Task: estimate the r²SCAN result for orthorhombic Tb₅CoBi₂ (Pnma, #62).
Answer: volume 28 Å^3/atom